| Crystal | Space group | System | Functional | Remark | Result |
|---|---|---|---|---|---|
| GaAl3PAs3 | Pm | neutral As vacancy (next to 3 Al and 1 Ga), 32-atom cell | DFT-PBEsol | doubtful | net spin magnetic moment per cell 0.214 μB; largest atomic spin magnetic moment 0.021 μB |
| WSi3C4 | P-43m | - | DFT-PBEsol | - | formation energy per atom 0.3 eV atom⁻¹ |
| Al5Ni(001) surface | P2/m | film thickness 13.1 Å | DFT-PBEsol | doubtful: the cells may differ in a second way, such as a distortion that only some of them made, so their differences needn't come from the stated change | work function φ 4.1 eV |
| cubic MoBaO3 | - | v_Ba (q = 0) defect, supercell of 35 atoms | DFT-PBEsol | - | DOS within ~0.4 eV of E_F 0.352 states/eV per atom |
| GaIn2SeS3 | P3m1 | 2D sheet, 2-layer | r2SCAN+rVV10 | - | DOS within ~0.2 eV of E_F 0.422 states/eV per atom |
| InCuAgPt | Pmmm | Au_Pt defect, dopant: Au, 12.5% | DFT-PBE | - | DOS within ~0.4 eV of E_F 0.367 states/eV per atom |
| Mo2W2Se7Te | Pm | - | MACE-MPA-0+D3(BJ) (machine-learned potential) | - | bulk modulus B_0 55 GPa |
| SrB6(110) surface | Pm-3m | film thickness 14.8 Å | SevenNet-0+D3(BJ) (machine-learned potential) | - | surface energy σ 2.6 J/m² |
| ordered Sn0.2Ge0.8Te(010) surface | Cm | film thickness 4.2 Å | SevenNet-l3i5 (machine-learned potential) | - | surface energy σ 0.2 J/m² |
| fluorite-type CoSi2(111) surface | - | film thickness 9.2 Å | DFT-r2SCAN | - | surface energy σ 1.7 J/m² |
| PtNi3GeSi3 | Pm | - | DFT-PBEsol | - | theoretical bandgap energy 0.0 eV |
| Hf2SiGeO8 | Immm | - | DFT-PBEsol | - | electron effective mass 0.38 mₑ |